WMoSi2 (No. 99), (110) surface plane, 8.9 Å thick layer / MS-PBEl / work function Φ 4.39 eV
MgBeSi2AsP3 (No. 1) / PBEsol / incompressibility 82 GPa
MoRu2Co (No. 187) / HSE06 / theoretical band-gap energy 0.00 eV
Cs4HBr3 (No. 65), tellurium replacing bromine (site 1 of 2), dopant: Te, 8.33% / DD-RSH-CAM (remark: doubtful) / theoretical largest energy gap near the Fermi level 3.148 eV
ZrNb2Al (No. 123) / PBEsol / near-Fermi-level density of states (DOS, window half-width ≈ 0.4 eV) 0.944 states/eV per atom
V6PtIn (No. 200) / PBEsol / near-Fermi-level density of states (DOS, window half-width ≈ 0.4 eV) 1.242 states/eV per atom
Zr2TaSe6 (No. 2), antimony replacing selenium (next to 2 Ta and 1 Zr), substituted fraction x = 1/24 / PET-OMat-S (machine-learned potential) (remark: doubtful: it includes the strain energy of another functional's geometry) / substitution energy E_sub 1.75 eV
Mo2WZrS6Te2 (No. 8) / r²SCAN+D3(BJ) / average distance from W to its 3 nearest neighbors 2.400 Å / average distance from Mo to its 3 nearest neighbors 2.420 Å
SrCa4Au2, (001) film, ~8 Å thick, indexed on the ordered crystal's axes, outermost Ca replaced by Mg / HSE06 / work function Φ 2.77 eV
famatinite-type Cu3AsSe4, boron replacing copper (site 1 of 2), substituted fraction x = 1/12 / HSE06 (remark: doubtful: it includes the strain energy of another functional's geometry) / substitution energy E_sub 1.27 eV
Ca3PClIBr (No. 47) / r²SCAN / harmonic average of the effective mass of holes over crystal directions 0.421 m_e / polycrystalline shear modulus in the Voigt-Reuss-Hill approximation 25.53 GPa / VRH-averaged elastic modulus E 62.76 GPa / Voigt-Reuss-Hill Poisson ratio ν_VRH 0.229 / polycrystalline longitudinal elastic wave velocity vl 4.817 km s⁻¹ / transverse acoustic velocity vT in polycrystalline form 2.855 km s⁻¹
Sc3Zn9Al2 (No. 12), neutral zinc-on-aluminum antisite defect, supercell size: 28 atoms, reference: pure elements / PBEsol / energy of formation 0.16 eV
W2Mo (No. 63) / r²SCAN / cell volume per atom 15.9 Å³/atom
Zn2AlIn2MnS8 (No. 12) / PBEsol / net spin moment 0.29 μB per atom
CoNi5 (No. 10), (001) surface plane, 6.0 Å thick layer / vdW-DF-cx / work function Φ 4.98 eV
Ti3Ir2NiGa2Si (Amm2) / MACE-MPA-0 (machine-learned potential) / polycrystalline shear modulus in the Voigt-Reuss-Hill approximation 66.72 GPa / VRH-averaged elastic modulus E 173.9 GPa / highest zone-center phonon frequency of the computed cell 306.6 1/cm / energy of mixing ΔE_mix (reference states: Ti3Ir2NiGa3 and Ti3Ir2NiSi3, both in space group P-62m) -1.214 meV per atom / Voigt-Reuss-Hill Poisson ratio ν_VRH 0.303 / polycrystalline longitudinal elastic wave velocity vl 4.953 km s⁻¹
ScNbPd14 (No. 123), platinum replacing palladium (site 2 of 5), substituted fraction x = 1/28 / r²SCAN+SOC (remark: doubtful: it includes the strain energy of another functional's geometry) / substitution energy E_sub 0.01 eV
Y6C2NTe3, (010) film, approximately 11 Å in thickness, {11-20}-oriented in the parent hexagonal frame, sulfur in place of the outermost tellurium / PBEsol / average nearest-neighbor distance 2.473 Å / thickness between the outermost atoms 9.320 Å / nearest-neighbour distance from a substitution site to the rest of the slab 2.808 Å
Fe4RuCo4Ni (No. 6) / MACE-MPA-0 (machine-learned potential) / Debye temperature (elastic) 402.7 K
Cs2PuO2Cl4 (No. 12), (001) surface plane, 11.8 Å thick layer / HSE06 / net spin moment 0.22 μB per atom
Mg5YPt (No. 63), zinc replacing platinum, substituted fraction x = 1/6 / PBEsol / near-Fermi-level density of states (DOS, window half-width ≈ 0.4 eV) 0.492 states/eV per atom
Ba3In2O4S2 (No. 139) / PBEsol / incompressibility 75 GPa
NaAcTe2 (No. 166), neutral interstitial lithium atom, supercell size: 28 atoms, reference: pure elements / MACE-MPA-0 (machine-learned potential) / energy of formation -0.30 eV
Cd3AsCl2Br (Pm), S substituting for Cl (2-fold site), 1 in 8 / r²SCAN / cell length a 7.132 Å / cell parameter along the b axis 4.265 Å / c lattice constant 7.555 Å / average of the 2 shortest interatomic distances from the doping site 2.377 Å / volume change per atom -2.236 %